Computed values

Crystal	Space group	System	Functional	Remark	Substitution energy [eV]
Mo2Nb2O11	R-3m	Ta-on-Mo substitution (Ta_Mo), 1 out of 4	optB88-vdW	doubtful: it includes the strain energy of another functional's geometry	-0.37
Au3Cu2Zr3	P-62m	Nb-on-Zr substitution (Nb_Zr), 1 out of 9	GGA-PBEsol	-	1.07
Ba2InO6Pt	Fm-3m	P-on-O substitution (P_O), 1 out of 24	r²SCAN	-	5.02
Pt5InBi	P4/mmm	Sb substituting for Bi, 1 in 4	AM05	doubtful: it includes the strain energy of another functional's geometry	-0.91
Cu3RhZr4	R-3m	Au-on-Rh substitution (Au_Rh), 1 out of 4	optB88-vdW	doubtful: it includes the strain energy of another functional's geometry	0.94
Cu2GeS3	Imm2	Mg-on-Cu substitution (Mg_Cu), 1 out of 10	GGA-PBEsol	-	-1.42
Pd8Sc2Te	P4/mmm	Y-on-Sc substitution (Y_Sc), 1 out of 6	GGA-PBEsol	-	0.14
GaNb2Zn3	R-3m	Sc-on-Nb substitution (Sc_Nb), 1 out of 8	r²SCAN	-	-0.08
PS2Ti2	R-3m	Hf-on-Ti substitution (Hf_Ti), 1 out of 14	rVV10	-	-0.41
wurtzite TeZn	P6_3mc	Ta-on-Zn substitution (Ta_Zn), 1 out of 18	PET-OMat-S (machine-learned potential)	-	3.35
InMg4Pd3	P4/mmm	Ag-on-Mg substitution (Ag_Mg), 1 out of 16	TM	doubtful: it includes the strain energy of another functional's geometry	0.53
Ba2Pd3Sb4Y	C222	Pb-on-Sb substitution (Pb_Sb) (site 2 of 3), 1 out of 12	N12	doubtful: it includes the strain energy of another functional's geometry	0.74